Calculated properties

| compound | case | functional | quadrupole coupling eQVzz/h of ²⁷Al [MHz] | net spin on the atom (in its Voronoi cell) [electrons] |
|---|---|---|---|---|
| α-Al2O3 | nearest-neighbor N_O–N_O pair, charge +2, spin 1, about C1 symmetry, nucleus: Al with 4 O at 1.74 to 2.08 Å and 2 N at 1.94 to 2.08 Å, 1.94 Å from the atom with the most spin | r²SCAN on HSE06 geometries | 6.66 | 0.040 |